DFT results

According to r²SCAN ΔSCF on r²SCAN+rVV10 geometries, a surface Al atom (bonded to 3 O and H; 0.4 Å above the adsorbate-free surface's top heavy atom) beside intact adsorbed SiH2I2 on clean α-Al₂O₃(0001) surface (adsorbate coverage of 0.73 per nm²) (remark: its lab check passed, but had no case like this; at best metastable, as a reacted form is lower) has a ΔEB(Al 2p3/2) relative to the substrate line of 0.48 eV, an Al 2p3/2 core-level shift excluding final-state screening, relative to the same line of the substrate of 0.41 eV and a final-state contribution to the Al 2p3/2 core-level shift relative to the substrate peak of 0.07 eV.